DFT results

We ran DFT-LDA on NiAg5 (space group Cmmm) (remark: doubtful: it includes the strain energy of another functional's geometry) and found that its ΔE_f is 0.2 eV atom⁻¹.